formula  case  functional  remark  ¹⁷O quadrupole coupling C_Q (eQV_zz/h) [MHz]
amorphous InGaZnO4 (cooled at 3 K/ps)  O atom (bonded to 1 In, 2 Ga and 1 Zn; 3.17 Å from the defect) at interstitial H (charge -1; as H on metal; nearest metals Zn at 1.7 Å, Ga at 1.8 Å, Ga at 3.0 Å, Zn at 3.3 Å and Ga at 3.3 Å)  LAK on r²SCAN geometries  such values missed their lab check; a learned potential made the glass; usually not the lowest form at this charge; includes a lasting rearrangement of the glass  -2.71